DFT results

CoNi2Pd in #160 by r²SCAN => on-site magnetic moment m_Co 2.09 Bohr magnetons, on-site magnetic moment m_Pd 0.17 Bohr magnetons
MnPd9Te2 in #123 by r²SCAN => on-site magnetic moment m_Mn 4.25 Bohr magnetons
CrAm2SbO7 in #74 by r²SCAN+U => on-site magnetic moment m_Cr -2.49 Bohr magnetons
Fr2Cu3NiF10 in #2 by r²SCAN+U => on-site magnetic moment m_Ni -1.72 Bohr magnetons
KLi3Fe(C2O4)3 in #15 by r²SCAN+U => on-site magnetic moment m_Fe 3.50 Bohr magnetons
NpMoO4(OH)2 in #2 by r²SCAN => on-site magnetic moment m_Np 2.47 Bohr magnetons, on-site magnetic moment m_Mo 0.09 Bohr magnetons
CsNaNpCl6 in #163 by r²SCAN+rVV10 => on-site magnetic moment m_Np 2.86 Bohr magnetons
Co2Ni9Zn in #123 by r²SCAN => on-site magnetic moment m_Co 2.04 Bohr magnetons, on-site magnetic moment m_Zn -0.04 Bohr magnetons
YbF2 in #136 by r²SCAN => on-site magnetic moment m_Yb 0.07 Bohr magnetons
Ra2CuCl6 in #14 by r²SCAN+rVV10 => on-site magnetic moment m_Cu 0.59 Bohr magnetons
YNb3Fe8 in #156 by r²SCAN => on-site magnetic moment m_Y -0.35 Bohr magnetons
TiSnSe2 in #194 by r²SCAN => on-site magnetic moment m_Ti 0.54 Bohr magnetons, on-site magnetic moment m_Se -0.03 Bohr magnetons
Ni2Mn3V(PO4)6 in #1 by r²SCAN+U => on-site magnetic moment m_V -0.81 Bohr magnetons
YHf3Fe8 in #160 by r²SCAN => on-site magnetic moment m_Y -0.44 Bohr magnetons
La4CoZn3 in #123 by r²SCAN => on-site magnetic moment m_Co 1.62 Bohr magnetons
HgMn3O7 in #148 by r²SCAN+U => on-site magnetic moment m_Mn 2.60 Bohr magnetons
MnNi3Zn2 in #123 by r²SCAN => on-site magnetic moment m_Mn 3.66 Bohr magnetons
Rb2Pa2S5 in #64 by r²SCAN+rVV10 => on-site magnetic moment m_Pa 0.80 Bohr magnetons
La8RhPd2 in C2/m by r²SCAN => on-site magnetic moment m_Rh 0.04 Bohr magnetons
CoRuIr2 in #139 by r²SCAN => on-site magnetic moment m_Co 1.87 Bohr magnetons, on-site magnetic moment m_Ru 0.19 Bohr magnetons, on-site magnetic moment m_Ir 0.18 Bohr magnetons
CsK2Yb(PO4)2 in #164 by r²SCAN => on-site magnetic moment m_Yb 0.93 Bohr magnetons
Fr2AuO2 in #139 by r²SCAN+rVV10 => on-site magnetic moment m_Au 0.21 Bohr magnetons, on-site magnetic moment m_O 0.34 Bohr magnetons
KPbCeBr6 in #163 by r²SCAN+U => on-site magnetic moment m_Ce 1.01 Bohr magnetons
RbRhVCl6 in #149 by r²SCAN+U+rVV10 => on-site magnetic moment m_Rh 0.08 Bohr magnetons, on-site magnetic moment m_V 2.43 Bohr magnetons